Simulation summary

1. Pb4Zr3TiO12 [P21], (120) surface: r2SCAN surface energy 0.93 J/m²
2. cubic AlCoRuTi (210) surface [F-43m], no spin: PBEsol surface energy 3.04 J/m²
3. cubic AlCa<sub>3</sub>N (100) surface [Pm-3m]: r2SCAN surface energy 0.87 J/m²
4. ScWN3 [R3c], (10-14) surface: r2SCAN surface energy 1.54 J/m²